First-principles data

With HSE06, we obtain for palmierite-type Ba<sub>3</sub>Nb<sub>2</sub>O<sub>8</sub> a theoretical lowest direct bandgap of 6.242 eV.

With B3LYP, we obtain for brookite TiO<sub>2</sub> (+6.75% [010]/[001] shear strain) a theoretical lowest direct bandgap of 4.326 eV. Experiment gives unstrained TiO2 (brookite, Pbca) a band gap of 3.2 eV.

With GW (G0W0@r²SCAN), we obtain for K<sub>3</sub>AlF<sub>6</sub> (space group Fm-3m, no. 225) (biaxially strained by +2% in the (001) plane, cell otherwise fixed) a theoretical lowest direct bandgap of 10.35 eV.

With HSEsol, we obtain for Ga<sub>2</sub>Al<sub>3</sub>B<sub>3</sub>N<sub>8</sub> (space group P-6m2, no. 187) a theoretical lowest direct bandgap of 2.797 eV and a median optical transition energy of 8.794 eV.

With HSEsol, we obtain for YScAl<sub>4</sub>N<sub>6</sub> (space group Pm, no. 6) (+1.2% strain applied along the [001] axis) a theoretical lowest direct bandgap of 2.397 eV.

Calculations on Sn2ZrPbO6 (space group P4mm) (at 5 GPa) with HSE12 yield a theoretical lowest direct bandgap of 3.609 eV.

Calculations on ordered Cd<sub>0.8</sub>Zn<sub>0.2</sub>S (space group R3m, no. 160) ((0001) biaxial strain, ε = +1.6%) with vdW-DF2 yield a theoretical lowest direct bandgap of 1.215 eV.

With HSE06, we obtain for La2Zr2O7 (space group Fd-3m) (+2% biaxial strain in the (001) plane) a theoretical lowest direct bandgap of 5.507 eV, a harmonic mean of the directional hole effective masses of 0.799 m_0, a ΔE vs. the undeformed cell of 10.75 meV/atom and a mean biaxial stress (tension positive) of 5.920 GPa.